NaSr2InBr6 in R3 by HSE => computed least direct gap 4.10 eV, computed band gap with spin-orbit coupling 4.06 eV